First-principles data

formula	method	remark	segregation energy from its most stable site in bulk Mo (negative if bound) [eV]
Cl diffusion along the Σ9 (114)[1-10] symmetric tilt grain boundary in bcc Mo	RPBE	the same calculation in r2SCAN missed its lab check	-2.22